Computed values

formula  space group  system  theory  remark  result
gallium nitride  -  substitutional sodium impurity at the gallium site, charge +1, spin 3/2, about C3v symmetry, nucleus: Na with 4 N at 2.22 to 2.23 Å, part of the defect, 2.23 Å from the atom with the most spin  HSE06  -  CQ(²³Na) -2.34 MHz; electric field gradient asymmetry parameter 0.00; spin-up minus spin-down electron count in the atom's Voronoi cell 0.071 electrons; site-projected net spin of s character (PAW sphere) -0.006 electrons; PAW-sphere p spin population of the atom 0.028 electrons
bixbyite In2O3  Ia-3  Na on In's site, charge -1, spin 1/2, on the In site with 6 O at a mean 2.18 Å, about C1 symmetry, nucleus: Na with 6 O at 2.29 to 2.48 Å, part of the defect, 2.48 Å from the atom with the most spin  r²SCAN on HSE06 geometries  this charge is never the stable one  CQ(²³Na) 2.89 MHz; spin-up minus spin-down electron count in the atom's Voronoi cell 0.000 electrons
m-hafnium oxide  -  substitutional sodium impurity at the hafnium site, charge -2, spin 1/2, about C1 symmetry, nucleus: Na with 7 O at 2.20 to 2.45 Å, part of the defect, 2.36 Å from the atom with the most spin  r²SCAN on HSE06 geometries  this charge is never the stable one  CQ(²³Na) 3.46 MHz; spin-up minus spin-down electron count in the atom's Voronoi cell 0.009 electrons